DFT results

Calculations on KYCoBr6 in C2, #5 with HSE06 yield a calculated minimum direct band gap of 4.05 eV.

Calculations on Ba2IrH5 in I4mm, #107 with HSE06 yield a calculated minimum direct band gap of 0.79 eV, a calculated band gap in the presence of spin-orbit coupling of 0.79 eV and a calculated spin-orbit-corrected direct band-gap energy of 0.81 eV.

Calculations on LiP7 in I4_1/acd, #142 with r²SCAN yield a calculated minimum direct band gap of 1.92 eV.

With HSE06, we obtain for Mg2SiSe4 in Pnma, #62 a calculated minimum direct band gap of 3.07 eV and a calculated band gap in the presence of spin-orbit coupling of 3.07 eV.

With HSE06, we obtain for KAlVBr6 in P-31c, #163 a calculated minimum direct band gap of 3.64 eV.

With GW (G₀W₀@r²SCAN), we obtain for SrCaO2 in I4_1/amd, #141 a calculated minimum direct band gap of 6.01 eV, a quasiparticle weight at the valence band maximum of 0.77, a Z_CBM of 0.85, a calculated band gap in the presence of spin-orbit coupling of 5.99 eV and a calculated spin-orbit-corrected direct band-gap energy of 5.99 eV.

Calculations on Na3Cu(NO3)(P2O7)·3H2O in P2_1/m, #11 with HSE06 yield a calculated minimum direct band gap of 4.51 eV.

With r²SCAN+U, we obtain for Ca3V10O25 in P1, #1 a calculated minimum direct band gap of 0.58 eV.

With HSE06, we obtain for Sr2Ca3As4 in P2_1/c, #14 a calculated minimum direct band gap of 1.16 eV and a calculated band gap in the presence of spin-orbit coupling of 1.03 eV.

Calculations on Rb2VS3 in Cmcm with HSE06 yield a calculated minimum direct band gap of 1.96 eV.

Calculations on W2MoTe2S4 in P3m1, #156 with HSE06 yield a calculated minimum direct band gap of 0.65 eV, a calculated band gap in the presence of spin-orbit coupling of 0.14 eV and a calculated spin-orbit-corrected direct band-gap energy of 0.47 eV.

Calculations on Na3Sc2PuS6 in C2/m with r²SCAN yield a calculated minimum direct band gap of 0.95 eV and a calculated band gap in the presence of spin-orbit coupling of 0.81 eV.

Calculations on CsAgZnCl5 in C2/c, #15 with HSE06 yield a calculated minimum direct band gap of 1.41 eV.

Calculations on LiVPO4 in Cmcm with HSE06 yield a calculated minimum direct band gap of 4.52 eV.

Calculations on Cs2IrCl6 in Fm-3m with HSE06 yield a calculated minimum direct band gap of 1.44 eV.

With HSE06, we obtain for Na2PdS8O26 in P21/c a calculated minimum direct band gap of 3.92 eV and a calculated band gap in the presence of spin-orbit coupling of 3.89 eV.

With HSE06, we obtain for C4H20B6N2O14 in P-1, #2 a calculated minimum direct band gap of 7.51 eV and a calculated band gap in the presence of spin-orbit coupling of 7.39 eV.

With HSE06, we obtain for K2TlFeF6 in P2_1/c, #14 a calculated minimum direct band gap of 4.18 eV and a calculated band gap in the presence of spin-orbit coupling of 4.14 eV.

Calculations on BaYMnTe4 in P2_1/m, #11 with r²SCAN+rVV10 yield a calculated minimum direct band gap of 0.47 eV.

With HSE06, we obtain for NiPd(NH3)4(C2O4)2·4H2O in I222, #23 a calculated minimum direct band gap of 4.99 eV.

Calculations on PtGeSe in P2_13, #198 with HSE06 yield a calculated minimum direct band gap of 1.56 eV, a calculated band gap in the presence of spin-orbit coupling of 1.11 eV and a calculated spin-orbit-corrected direct band-gap energy of 1.55 eV.

Calculations on dicobalt diphosphate in P2_1/c, #14 with HSE06 yield a calculated minimum direct band gap of 4.94 eV.

Calculations on K2Mg2BiSb in P4mm, #99 with HSE06 yield a calculated minimum direct band gap of 1.52 eV, a calculated band gap in the presence of spin-orbit coupling of 1.07 eV and a calculated spin-orbit-corrected direct band-gap energy of 1.07 eV.

Calculations on ZrMo2O8 in C2/m with GW (G₀W₀@r²SCAN) yield a calculated minimum direct band gap of 5.05 eV, a quasiparticle weight at the valence band maximum of 0.74, a Z_CBM of 0.79, a calculated band gap in the presence of spin-orbit coupling of 4.85 eV and a calculated spin-orbit-corrected direct band-gap energy of 5.03 eV.